r2SCAN run on BHf4Ni (C2/m) finished: average volume per atom = 17.2 Å^3/atom
r2SCAN run on Mn3MoN4 (R-3m) finished: theoretical density = 6.84 g/cm^3, energy relative to competing phases = 10 meV per atom, cohesive energy = 4.92 eV atom⁻¹, density of states at the Fermi energy = 0.12 per eV per atom
r2SCAN+rVV10 run on AsCo3P (P2_1/m) finished: average volume per atom = 11.6 Å^3/atom
r2SCAN run on Al2CaO12Ru2Sr3 (P4_2/nnm) finished: formation energy from the elements = -2.60 eV atom⁻¹
r2SCAN run on CuF6Pd2 (P2_1/c) finished: theoretical density = 5.52 g/cm^3, energy relative to competing phases = 22 meV per atom, cohesive energy = 3.46 eV atom⁻¹
r2SCAN run on CoGe2Mn2 (Pnma) finished: maximum local magnetic moment = 3.42 μB, spontaneous magnetization = 1.26 T, magnitude of the spin polarisation of the Fermi-level density of states = 27 %, energetic preference for ferromagnetism over the lowest-lying alternative ordering = 53 meV per magnetic atom
r2SCAN run on MgBe2H6 (C2/c) finished: theoretical density = 1.03 g/cm^3, energy relative to competing phases = 18 meV per atom, cohesive energy = 2.72 eV atom⁻¹
r2SCAN run on B3Ni5 (P4/mmm) finished: magnetization M = 0.00 μB/atom
r2SCAN run on O10Y6 (C2/m) finished: formation energy from the elements = -3.59 eV atom⁻¹
r2SCAN run on SrTiCu (P4/nmm) finished: formation energy from the elements = -0.07 eV atom⁻¹
r2SCAN+rVV10 run on KNO (Imm2) finished: average volume per atom = 18.8 Å^3/atom
r2SCAN run on NaO6ReSi (P-1) finished: magnetization M = 0.00 μB/atom